{"formula": "Ge-I", "case": "B at a substitutional site paired with As at a substitutional site, C_3v configuration in the 0 charge state, lattice constants fixed at measured values", "xc": "DFT-r2SCAN", "mean distance from B to 3 Ge neighbours (for the defect's B, 64-site cell, one k-point) [Å]": 2.159, "net spin moment [μB]": 0}